Calculated properties

BLYP run on Ag5BiO5 (space group C2/m), +1.6% biaxial strain in the (001) plane finished: mean density of states in a window of roughly ±0.4 eV centred on EF = 0.393 states/eV per atom
PBEsol+DMFT run on V2MoSeTe5 (space group Cm) finished: maximum long-time d-shell magnetic moment in the paramagnetic phase = 0.658 μ_B, largest instantaneous d-electron local moment = 1.983 μ_B, quasiparticle mass enhancement = 1.495
LDA run on V2CoMg (space group F-43m) finished: mean density of states in a window of roughly ±0.2 eV centred on EF = 0.779 states/eV per atom, mean carrier speed at the Fermi energy = 1.735 10⁵ m/s, spin polarization near the Fermi level = -22.97 %, largest atomic spin magnetic moment = 1.613 μ_B
TM run on Tl2SeCl4Br2 (space group I4/mmm) finished: hole effective mass mh* harmonically averaged over directions = 2.983 mₑ